First-principles data

[DFT-PBEsol] S4 Sb1 Sc8 Ta1 in Amm2 (remark: doubtful: the cell and its end members may not have kept one structure): enthalpy of mixing ΔH_mix from the Cmcm end members Sc4SbS2 and Sc4TaS2 = 0.282 meV/atom